Crystal & System & Method & Remark & Result \\
\hline
gas-phase reaction Si3H8 → SiH3SiH2 + SiH3 & - & ωB97M(2)//PBE0-D3(BJ) & not checked against measurements & molar enthalpy of reaction at 298 K 315.4 kJ mol⁻¹ \\
gas-phase reaction HfI4 + H2S → HfI3(SH) + HI & - & r²SCAN-D4//PBE0-D3(BJ) & not checked against measurements & reaction enthalpy change, ΔH$_{rxn}$ (298 K) 47.8 kJ mol⁻¹ \\
gas-phase reaction Li(OMe) → LiH + HCHO & - & ωB97M(2)//PBE0-D3(BJ) & not checked against measurements & reaction enthalpy change, ΔH$_{rxn}$ (298 K) 226.1 kJ mol⁻¹ \\
the gas-phase reaction AlH(CH3)Cl → AlHCl + CH3 & - & optB88-vdW//PBE0-D3(BJ) & not checked against measurements & molar enthalpy of reaction at 298 K 325.3 kJ mol⁻¹ \\
gas-phase reaction Si(NEtMe)4 + H2O → Si(NEtMe)3(OH) + HNEtMe & - & r²SCAN-D4//PBE0-D3(BJ) & not checked against measurements & reaction enthalpy change, ΔH$_{rxn}$ (298 K) -43.6 kJ mol⁻¹ \\
gas-phase reaction CH3NCNCH3 → CH3NCN + CH3 & - & ωB97M-V//PBE0-D3(BJ) & - & molar enthalpy of reaction at 298 K 292.6 kJ mol⁻¹ \\
gas-phase reaction Al(acac)I2 → Al(CH3C(O)CHC(CH2)O)I2 + H & acac: acetylacetonate & rev-vdW-DF2//PBE0-D3(BJ) & not checked against measurements & molar enthalpy of reaction at 298 K 379.5 kJ mol⁻¹ \\
gas-phase reaction SiBr4 → SiBr3 + Br & - & r²SCAN-D4//PBE0-D3(BJ) & - & molar enthalpy of reaction at 298 K 351.8 kJ mol⁻¹ \\
bimolecular gas-phase O-transfer step from PtCl₂(CO) + N₂O to PtOCl₂(CO) + N₂ & - & r²SCAN-D4//ωB97X-D3(BJ) & the same calculation in ωB97M-V missed its lab check on transition metals' reaction enthalpies; strong spin-orbit coupling is left out & enthalpy change from reactants to products at 298 K -31.8 kJ mol⁻¹ \\
the gas-phase reaction MoHI3 → MoI2 + HI & - & CCSD(T)//PBE0-D3(BJ) & not checked against measurements & reaction enthalpy change, ΔH$_{rxn}$ (298 K) 199.0 kJ mol⁻¹ \\
gas-phase reaction Si(nPr)Cl3 + NH3 → SiCl3(NH2) + C3H8 & - & CCSD(T)//PBE0-D3(BJ) & - & reaction enthalpy change, ΔH$_{rxn}$ (298 K) -51.7 kJ mol⁻¹ \\
the gas-phase reaction WCl5 → WCl4 + Cl & - & PBE0-D3(BJ) & spin-orbit coupling is treated only roughly & molar enthalpy of reaction at 298 K 268.2 kJ mol⁻¹; ΔrS at 298 K, 1 bar 137 J/(mol K) \\